We ran r2SCAN+rVV10 on an O atom (bonded to Ru, and to P of the surface; one of 2 alike) of intact adsorbed RuO4 on bare, unpassivated (110) InP (θ = 0.68 nm⁻²) (remark: partly dissociated, with a bond stretched by over 18%; at best metastable, as a reacted form is lower) and found that its r(O-Ru) is 2.10 Å, its r(O_ads–P_surf) is 1.58 Å and its Δz above the uppermost heavy atom of the adsorbate-free surface is 1.1 Å.
We ran r2SCAN+rVV10 on an O atom (in ORu; bonded to Ru, and to 2 Ta of the surface) of reacted RuO4 (split into ORu (on Ta) and 3 × O (on Ta)) on bare Ta(110) (coverage 0.81 per nm²) (remark: other products may be lower) and found that its r(O-Ru) is 1.97 Å, its minimum O–Ta bond distance to the substrate is 2.02 Å, its longest O–Ta bond length to the surface is 2.05 Å and its Δz above the uppermost heavy atom of the adsorbate-free surface is 1.6 Å.